Compound, System, Theory, Remark, Result
vanadium on Ti's site in free-standing monolayer TiS3, -, HSE, "such sites, shapes and spins missed their lab check", "spin magnetic moment per supercell, charge state 0 1 Bohr magnetons; V–S bond length to the nearest neighbor (q = 0) 2.44 Å; V Bader charge, charge state 0 1.58 e; spin magnetic moment per supercell, charge state -1 2 Bohr magnetons; V–S bond length to the nearest neighbor (q = -1) 2.45 Å; V Bader charge, charge state -1 1.51 e"
gas-phase adduct of Mo(CH2CHCHCH2)2 with H2O preceding oxidative addition to form MoH(CH2CHCHCH2)2(OH), S = 1, ωB97M-V//ωB97X-D3(BJ), not checked against measurements, 298 K enthalpy referenced to the isolated reactants -39.1 kJ/mol
"TiN(111), with a full layer of NH in the places of the next N", "C atom (in C9H21O3Ti; bonded to H, O and 2 C; one of 3 alike) of the adsorbed product of the step N-H* + Ti(OiPr)4 → N-Ti(OiPr)3* + iPrOH, coverage 1.08 per nm²", RPBE ΔSCF on r2SCAN+rVV10 geometries, "its lab check passed, but had no case like this; an idealized termination; the product may have lower forms; the hole is probably overscreened in this small cell", "C 1s core-level binding energy (CLBE, Fermi-level reference, aligned to one measured peak) 287.70 eV"
gas-phase oxidative addition of NH3 at Ir(hfac)(CO)2 to form IrH(hfac)(NH2)(CO)2, hfac: hexafluoroacetylacetonate, ωB97X-D3(BJ), -, ΔS_rxn at 298 K and 1 bar -149.1 J/(mol K); ZPE contribution to the enthalpy of reaction 3.2 kJ/mol
amorphous Ga-Zn oxide (Ga:Zn = 1:2), "Zn atom (with a share of the trapped electrons; neighbours O at 2.02, 2.03 and 2.16 Å; nearest metal Zn at 2.34 Å; 2.7 Å from the defect) at interstitial H (charge -1; as a hydroxyl; nearest metals Zn at 2.4 Å, Zn at 2.4 Å, Zn at 2.4 Å, Zn at 2.7 Å and Ga at 2.9 Å)", LAK ΔSCF on r2SCAN geometries, "not checked against measurements; a learned potential made the glass; it may ionize in a larger cell; metals trap two of the electrons, and in HSE06 such forms are almost never as stable as charge +1; includes a lasting rearrangement of the glass; without the cell's charged background, about 0.2 eV higher per unit of positive charge", ΔBE(Zn 2p) relative to the Zn mean in the defect-free film -0.30 eV
"FE PbZr0.5Ti0.5O3 (tetragonal, P4mm, (001) orientation) contacted on both sides by TiN(001) electrodes shorted together", "17 cation planes thick, ending in PbO, ordered alloy, rock-salt TiN strained to fit the film, abrupt single-domain model, planes counted from the interface that the polarization points away from", r2SCAN+rVV10, not checked against measurements; the electrode is strained by up to 5.5%, mean Bader charge per cation in cation plane 13 1.40 e; mean Bader charge per cation in cation plane 14 2.45 e; mean Bader charge per cation in cation plane 15 1.39 e; mean Bader charge per cation in cation plane 16 2.45 e; mean Bader charge per cation in cation plane 17 0.77 e
a-InGaO (In:Ga = 2:1), "O atom (bonded to 3 In and 1 Ga; 3.12 Å from the defect) at an O vacancy holding one H (charge +1; as H on metal; the missing O was bonded to 4 In; nearest metals In at 2.0 Å, In at 2.3 Å, In at 2.4 Å, In at 2.5 Å and In at 3.3 Å)", LAK on r2SCAN geometries, "such values missed their lab check; a learned potential made the glass; includes a lasting rearrangement of the glass; the sign means little, as η is near 1", nuclear quadrupole coupling constant C_Q of ¹⁷O -2.10 MHz
Si3H8* → SiH3SiHSiH3* + H* reaction on CO-precovered (6.2 CO/nm²) RuSi(110) of CsCl type with Ru/Si termination, A = 0.97 nm², harmonic transition-state theory on RPBE//rev-vdW-DF2, "the barrier may be too high, as the path starts above the reactants' lowest state", "base-10 logarithm of the reaction probability per incident gas molecule at 300 °C, if not blocked by the layer -17.3"